ordered In0.75Al0.25P0.25As0.75 (P3m1), neutral Al(P) center, 32-atom cell, from the pure elements
functional: PET-OMat-S (machine-learned potential)
formation energy: 2.58 eV

Ir2Co3 (Immm)
functional: DFT (PBE)
lattice parameter a: 2.647 Å
unit-cell edge length b: 3.649 Å
unit-cell parameter c: 12.93 Å
volumetric mass density: 14.92 g/cm³
nearest-neighbor distance averaged over all atoms: 2.471 Å
shortest interatomic distance: 2.386 Å

LaSH (100) (P4/nmm), 4.1 Å film
functional: PET-OMat-S (machine-learned potential)
surface energy γ: 0.74 J m-2

ordered Al2Ge0.5Si0.5S5 (Pmn21), neutral Vac(S) center (site 4 of 8), 32-atom cell
functional: hybrid DFT (HSE06)
calculated widest gap in the density of states around E_F: 2.941 eV
calculated occupied-unoccupied gap: 2.941 eV